| Crystal | Space group | Case | Functional | Remark | Result |
|---|---|---|---|---|---|
| amorphous indium-gallium oxide (3:1 In:Ga) | - | O atom (neighbours Ga at 1.84 Å (which has 4 O), In at 2.17 Å (5 O), In at 2.25 Å (5 O), In at 2.42 Å (5 O); 3.09 Å from the defect) at an O vacancy (charge +1; the missing O was bonded to 4 In; nearest metals In at 2.0 Å, In at 2.2 Å, In at 2.3 Å, In at 3.0 Å and Ga at 3.2 Å) | LAK on r2SCAN geometries | not checked against measurements; a learned potential made the glass; it may ionize in a larger cell; this form is never the stable one in HSE06 | Fermi contact coupling A_iso of ¹⁷O -82.0 MHz; ¹⁷O hyperfine tensor eigenvalue closest to zero -73.0 MHz; ¹⁷O hyperfine coupling A_yy (intermediate-magnitude principal value) -74.0 MHz; largest-magnitude principal value of the ¹⁷O hyperfine tensor -100 MHz |
| indium monophosphide | - | point defect Li_In, defect charge of -2 | GGA-PBEsol | - | isotropic on-site force constant of Li 3.8 eV/Å² |
| InAs (F-43m) with Al on 6.25% of the In sites (1.1×10²¹ cm⁻³) | - | periodic array of neutral dopants, at the undoped r2SCAN+rVV10 lattice, no spin-orbit coupling | LAK on r2SCAN geometries | not checked against measurements | CB velocity ratio (doped/undoped, corrected for zone folding, at the E_F expected for 1 e⁻ per dopant) 0.99; spectral weight retained by the unfolded CB at the energy that one electron per dopant would fill it to 98 %; projection of the conduction band onto Al atoms at the Fermi energy for one electron per dopant atom 1.7 %; projected weight of the undoped conduction band on the atom to be replaced, at the level one electron per dopant would reach 3.3 % |
| reaction SnCl2I2(g) → SnCl2I(g) + I(g) | - | - | CCSD(T)//ωB97X-D3(BJ) | not checked against measurements | bond dissociation energy at 0 K 2.36 eV |
| Rh_4 on clean TiN(100) | - | without surface reaction | r2SCAN+rVV10 | this method missed its lab check | energy of the heaped or upright form less the flat-lying form -0.08 eV |
| Ge_2O≡Ge dangling bond near the Ge(001)/Al2O3 interface | - | 0.9 Å into the Ge from interface 1, the upper (001) face of Ge against Al2O3, total charge 0, reaction: Ge• + H2 → Ge-H + H | r2SCAN + transition-state theory with a kT/h prefactor | one path at one site in one model; the released atom ends up bonded, not free; not checked against measurements | log10 k_f (k_f in s⁻¹, ZPE-corrected) at 125 °C 5.8; log10 k_f (k_f in s⁻¹, ZPE-corrected) at 400 °C 8.9 |
| thermal atomic layer deposition of RuAl from RuO4, followed by AlCl3 and then H2, on the Al-terminated RuAl(100) surface | - | doses: 10 Pa for 2 s then 100 Pa for 10 s then 100 Pa for 10 s, with 5 s purges | a mean-field microkinetic model on r2SCAN+rVV10//rev-vdW-DF2 (worse than guessing on published processes) | this model missed its lab check; saturation is unsure, as dense layers rebuild the surface; no growth of RuAl, with solid Al2O3 favoured; that may be false, as this functional puts deposition too far uphill; not yet steady | net growth per cycle (GPC) of Al at 100 °C 0.00 atoms/nm²; net growth per cycle (GPC) of Ru at 100 °C 0.00 atoms/nm²; net growth per cycle (GPC) of Al at 400 °C 0.044 atoms/nm²; net growth per cycle (GPC) of Ru at 400 °C 0.025 atoms/nm² |
| Ga GB diffusion in fcc Au (along the Σ7 (321)[-111] symmetric tilt GB) | - | - | GGA-PBEsol | the same calculation in r2SCAN missed its lab check | segregation energy relative to the most stable site in bulk Au (negative = favourable) -0.57 eV |
| otherwise H-covered Si(001)-2×1 with rebonded SB steps | - | reaction GeCl2(g) → GeCl2* (addition to dangling bonds; the Ge atom bridges the two sites) at the two atoms of the upper terrace's last dimer (bare Si and bare Si), 4.73 nm² cell | RPBE//r2SCAN+rVV10 | not checked against measurements | overall reaction energy, from the separated reactants to the product -1.15 eV |
| Si adsorbed on Ir(111) | - | most favorable site, 1.7 Si atoms nm⁻² | rev-vdW-DF2 | - | maximal displacement magnitude among host atoms 0.11 Å; elastic strain energy stored in the host lattice 0.17 eV |
| BaMgSi | P4/nmm, No. 129 | geometry optimized at the r²SCAN level | LAK + Boltzmann transport with a constant mean free path | not checked against measurements; its Fermi surface is small, so slight doping could change this greatly | three-axis-averaged transverse orbital Δρ/ρ(0) at Bℓ = 100 T nm (ℓ the mean free path) 2.9 %; three-axis-averaged transverse orbital Δρ/ρ(0) at Bℓ = 1000 T nm (ℓ the mean free path) 97 %; longitudinal orbital magnetoresistance Δρ/ρ at Bℓ = 100 T nm, averaged over three axes 0.68 %; longitudinal orbital magnetoresistance Δρ/ρ at Bℓ = 1000 T nm, averaged over three axes 4.6 % |
| adsorbed AlH(CH3)Br on Al-terminated Al3Ti(110) | - | - | r2SCAN+rVV10//rev-vdW-DF2 | the same calculation in rev-vdW-DF2 missed its lab check | E_ads (negative if bound) -2.02 eV; reaction energy to form it from solid aluminum and gaseous HBr, CH4 and H2 -1.97 eV |